Simulation summary

| compound | space group | system | functional | mean atomic volume [Å^3/atom] |
|---|---|---|---|---|
| Pt3AuZn4 | P4/mmm | +1% uniaxial strain along [100] | r2SCAN | 14.6 |